Formula	Symmetry	Case	Method	Remark	Result
Gd4SiS3	R-3m	(01-18) surface	DFT-r2SCAN	-	work function φ 2.90 eV
CuGePS	R3m	-	DFT-HSE06	-	calculated min. direct gap 0.76 eV
Fe6Ga2Al	C2/m	(10-1) slab	DFT-r2SCAN	-	surface energy per unit area 1.87 J m-2
Lu2TiO5	Ama2	-	DFT-r2SCAN	-	net magnetic moment μ 0.00 μB per atom
NH4Cu(HSeO3)2Cl	Pnma	-	r2SCAN+U	-	modulus of rigidity 11 GPa; E-modulus 29 GPa
MgSn	P4/mmm	(210) slab	DFT-r2SCAN	-	surface energy per unit area 0.46 J m-2
TlGdW2O8	C2/c	-	HSE06, on the structure from r2SCAN+U	-	high-frequency dielectric constant ε_∞ 4.48
ilinskite (NaCu5O2(SeO3)2Cl3)	-	-	r2SCAN+U	-	calculated band gap E_g 1.58 eV
ordered Sr0.5Ca0.5P	P-62m	-	ensemble Monte Carlo (on r2SCAN's valleys corrected by HSE06)	still rising where the simulation ends	peak electron drift velocity 0.458 10⁷ cm/s
LaAl2Ge2	P-3m1	-	a learned potential, quasi-harmonic to first order, on a structure that the potential relaxed and DFT didn't	-	orientationally averaged coefficient of linear thermal expansion α at room temperature from a machine-learned interatomic potential 10.8 ×10⁻⁶ K⁻¹; mean linear thermal expansion coefficient from 300 to 1000 K predicted by a machine-learning potential 11.4 ×10⁻⁶ K⁻¹; Grüneisen parameter γ at room temperature (MLIP) 1.39; MLIP-predicted isochoric thermal pressure coefficient at room temperature 2.40 MPa/K; α_a(300 K) from a machine-learned interatomic potential 11.8 ×10⁻⁶ K⁻¹; coefficient of thermal expansion in the b direction at room temperature calculated with a machine learning interatomic potential 11.8 ×10⁻⁶ K⁻¹
Ba2H2O	Ibam	-	HSEsol	-	calculated band gap E_g 3.21 eV
Cu2AlBS4	I-4	-	perturbation theory (r2SCAN)	-	ε_inf specified in the AMSET settings 6.8
Ba2AlV2F11	P32	-	r2SCAN+U, from the elastic constants	-	longitudinal elastic wave velocity of the polycrystalline aggregate 4.41 km s⁻¹; shear-wave speed in the polycrystal 2.25 km s⁻¹; θ_D from the elastic constants C_ij 308 K
La4Pb2O	I4/mmm	(001) slab	DFT-r2SCAN	-	work function φ 2.65 eV
Hg3SeF4	Cc	-	phonons at Γ and the response to a field (r2SCAN+rVV10)	-	ε_static as supplied to AMSET 10.9; effective polar optical phonon energy 27 meV
TiPdSi	Pnma	-	DFT-r2SCAN	-	density 6.87 g/cm³; decomposition energy ΔE_d (compound minus competing phases) -92 meV per atom; cohesive energy 5.35 eV/atom; N(E_F) 0.13 per eV per atom